{"formula": "alpha-quartz SiO2", "sg": "P3221", "case": "P on Si's site next to interstitial O, charge -1", "xc": "r2SCAN meta-GGA", "remark": "such values missed their lab check", "initial-state shift in O 1s core-electron binding energy (ΔCEBE) from its perfect-crystal value, for a single atom 0.8 Å from the defect center [eV]": -1.78, "O 1s binding energy shift from the defect-free crystal in the initial-state approximation, for one atom 1.8 Å from the defect centre (lower value of 2 site types at this distance) [eV]": -1.89, "initial-state O 1s core-level binding energy shift relative to the pristine crystal for an atom 1.8 Å from the defect center (higher value of 2 inequivalent site types at that distance) [eV]": -1.46, "initial-state shift in O 1s core-electron binding energy (ΔCEBE) from its perfect-crystal value, for a single atom 2.1 Å from the defect center [eV]": -0.51, "initial-state shift in O 1s core-electron binding energy (ΔCEBE) from its perfect-crystal value, for a single atom 2.2 Å from the defect center [eV]": -0.65, "initial-state shift in O 1s core-electron binding energy (ΔCEBE) from its perfect-crystal value, for a single atom 2.9 Å from the defect center [eV]": -1.54}
{"formula": "amorphous phase of In-Ga-Zn-O with 2:1:1 cation stoichiometry", "case": "Zn atom (bonded to 3 O at 1.83 to 1.92 Å), defect-free quenched configuration #1", "xc": "r²SCAN with semicore states", "remark": "such values missed their lab check; a learned potential made the glass", "⁶⁷Zn quadrupole coupling C_Q (eQV_zz/h) [MHz]": 59.4}